Crystal	Space group	Case	Functional	Result
cubic Rb4ClBr3	Pm-3m	-2.4% [110] uniaxial strain	hybrid DFT (HSE06)	frequency of the lowest Γ-point optical mode (negative values denote imaginary frequencies) 32.63 cm^-1
tetragonal SiGe9	I-4m2	+0.8% [110] uniaxial strain	GFN1-xTB (tight binding)	frequency of the lowest Γ-point optical mode (negative values denote imaginary frequencies) 50.11 cm^-1
β-MoGe2	I4/mmm	-3.6% uniaxial strain along [100]	hybrid DFT (HSE06)	frequency of the lowest Γ-point optical mode (negative values denote imaginary frequencies) 201.1 cm^-1
trigonal InAlN2	P3m1	external pressure of 6 GPa	DFT (r2SCAN)	frequency of the lowest Γ-point optical mode (negative values denote imaginary frequencies) 147.4 cm^-1; Tr(κL)/3 at 300 K 106.5 W m⁻¹ K⁻¹; κL perpendicular to c at 300 K 117.6 W m⁻¹ K⁻¹; average lattice thermal conductivity of the isotopically pure crystal at 300 K 107.8 W m⁻¹ K⁻¹
orthorhombic Sb4Se3	Pnma	external pressure of 2 GPa	r2SCAN+D3(BJ)	frequency of the lowest Γ-point optical mode (negative values denote imaginary frequencies) 18.98 cm^-1
tetragonal CaHN	I4mm	with the lattice vectors of SrHN	DFT (PBEsol)	frequency of the lowest Γ-point optical mode (negative values denote imaginary frequencies) 32.49 cm^-1; mean clamped-ion dielectric constant 4.794; n_avg (long-wavelength limit, mean over directions) 2.190; birefringence (ne − no) -0.159
Ca2Ge	Fm-3m	-	optB86b-vdW	frequency of the lowest Γ-point optical mode (negative values denote imaginary frequencies) 161.8 cm^-1
rhombohedral Mg2Pb3S5	R-3m	-	MACE-MPA-0 (machine-learned potential)	frequency of the lowest Γ-point optical mode (negative values denote imaginary frequencies) 33.36 cm^-1